Calculated properties

* amorphous InGaZnO4, O atom (bonded to 1 In and 2 Ga; 2.62 Å from the defect) at an O vacancy holding two H (charge 0; as two H on metals; the missing O was bonded to 2 In, 1 Ga and 1 Zn; nearest metals In at 2.1 Å, Zn at 2.2 Å, Ga at 2.3 Å, In at 2.6 Å and Zn at 3.0 Å): DFT (r2SCAN) (remark: not checked against measurements; a learned potential made the glass; with the core hole its sign may differ) ΔE_B(O 1s, initial state) with respect to the pristine-film O average -0.24 eV, initial-state O 1s core-level binding energy shift relative to the same atom in the defect-free structure 0.31 eV
* α-cristobalite SiO2(101) with 4.9 single silanols per nm², reaction O-Hf(C5H5)(NMe2)2* + O → O-Hf(C5H5)(NMe2)(NMeCH2)* + OH (hydrogen abstraction by a radical; following O-H* + HfCp(NMe2)3 → O-Hf(C5H5)(NMe2)2* + HNMe2; the grafted Hf is bonded to one O of the surface), 1.63 nm² cell: ωB97M-V//r²SCAN+rVV10 (remark: not checked against measurements) E_rxn (separated products vs. separated reactants) -0.45 eV, ΔE_rxn from the separated reactants to the separated products, at the most favourable site found -0.48 eV